DFT results

1. Nb4VC5 (space group R-3m): PET-OMAD-S (machine-learned potential) E_form -0.58 eV/atom
2. SnFCl (space group P4/nmm): AM05 B0 54 GPa